DFT results

At the r2SCAN level, the (100) facet of L10 MnPd (P4/mmm) (Mn-terminated, with Pd beneath) shows a work function of 2.98 eV.

According to r2SCAN with HSE06 band edges, a $\mathrm{Li_{Zn}}$ center in melilite-type Ba$_{2}$ZnGe$_{2}$O$_{7}$ (in the growth that favours it most) has a formation energy with Fermi level at valence band top (charge +1) of 1.68 eV, a formation energy with Fermi level at valence band top (charge 0) of 1.94 eV and a formation energy with Fermi level at valence band top (charge -1) of 3.08 eV.

According to r2SCAN, the (110) facet of Ag$_{2}$GeSeS$_{2}$ (Cmc2$_{1}$) (GeSeS-terminated, with Ag beneath, from the bulk band edges) has an ionization potential of 5.75 eV.

According to HSE06, the $\mathrm{C_{N}}$–$\mathrm{F_{i}}$ pair in wurtzite gallium nitride (remark: C_N–F_i(+1) can rearrange into a lower defect; the host may rearrange around C_N–F_i(+1); C_N–F_i can rearrange into a lower defect) has a transition level above valence band (+1/0) of 0.82 eV and a transition level below conduction band (+1/0) of 2.38 eV.